With r2SCAN meta-GGA, we obtain for Cr8MgGa [P-1] a ρ of 7.004 g/cm3, an average nearest-neighbour interatomic distance of 2.454 Å, a lattice constant a of 4.811 Å, a lattice constant b of 4.812 Å, a c-axis length of 5.731 Å and a Mg–neighbour distance averaged over the 14 closest atoms of 2.703 Å.
Calculations on MnRhPtAu [Pmmm] with r2SCAN meta-GGA yield a ρ of 15.06 g/cm3, an average nearest-neighbour interatomic distance of 2.762 Å, a lattice constant a of 3.861 Å, a lattice constant b of 3.950 Å, a c-axis length of 3.974 Å and a mean bond length between the Rh site and its 12 nearest neighbours of 2.778 Å.
Calculations on TiTa2Mo3 [P4/mmm] with LDA (VWN) yield a density of states within about 0.2 eV of the Fermi energy of 1.112 states/eV per atom.
With HSE06 hybrid DFT, we obtain for Au3In2Sn [R32] a lowest zone-center optical phonon frequency (negative if imaginary) of 27.33 1/cm.
Calculations on TaAu [P4/mmm] with HSE06 hybrid DFT yield a density of states within about 0.2 eV of the Fermi energy of 0.519 states/eV per atom and an average Fermi velocity of 7.839 10⁵ m/s.
With MS1, we obtain for RbBa2SbO [P4/mmm] (constrained to the KBa2SbO lattice) a computed Eg^dir of 0.564 eV.
With r2SCAN+rVV10, we obtain for PbSn5Se6 [C2/m] (sheared by +3.6% between the [001] and [010] axes) an E(ε) − E(0) of 3.700 meV/atom and a τ_shear of 1.214 GPa.
With DFT (PBEsol), we obtain for NbRu [Cmcm] a density of states within about 0.2 eV of the Fermi energy of 0.756 states/eV per atom, an average Fermi velocity of 4.048 10⁵ m/s, an intraband plasma frequency ωp (isotropic average) of 5.088 eV and a ρ × λ (directional average) of 9.225 10⁻¹⁶ Ω m².